Simulation summary

* zircon-type bismuth vanadate: PBEsol heat of formation -2.0 eV/atom
* CrCu$_5$ (No. 123): r²SCAN (remark: not the ground state; doubtful) heat of formation 0.2 eV/atom
* InGaAlN$_3$ (No. 8): r²SCAN heat of formation -0.8 eV/atom
* SrPdTe (P-6m2): AM05+SOC heat of formation -1.1 eV/atom